At the RPBE level, Cl at a Cu site of the metastable coincidence interface joining the Al-terminated (001) face of θ-CuAl₂ to the N-terminated (0001) face of WC-type TaN (areal solute density 1/1.08 nm⁻², commensurate 3:15 surface cells, θ = 15°, ε(TaN) = 0.1%, -3.7%) (remark: not checked against measurements; an idealized interface, with no sites tried inside the TaN; the clean interface may be only metastable; a lower structure may exist; the solute relaxes over 1 Å off that site) shows a segregation energy from its most stable form, off the lattice sites beside an empty Cu site, in bulk CuAl2 (negative if bound) (most stable site) of -2.36 eV.